Formula	Symmetry	Theory	Remark	Formation energy referenced to the P-1 phases of Cs2Li2SiO4 and Cs2Na2SiO4 [meV/atom]
Cs2NaLiSiO4	P1, #1	TPSS	doubtful: it includes the strain energy of another functional's geometry	18.15